DFT (r2SCAN) gives La2Rh3PdAs4 in P-4m2 an elastic constant (C11) of 198 GPa, an elastic constant (C12) of 82.2 GPa, an elastic constant (C13) of 112 GPa, an elastic constant (C33) of 207 GPa, an elastic constant (C44) of 55.5 GPa and an elastic constant (C66) of 24.8 GPa. DFT (r2SCAN) predicts that Na3PaU2N6 in C2/m has an electrons per atom (filled shells, U 5f) of 2.7, a band centre from the valence band top (filled shells, U 5f) of -1.47 eV, an electrons per atom (filled shells, N 2p) of 3.9 and a band centre from the valence band top (filled shells, N 2p) of -2.82 eV.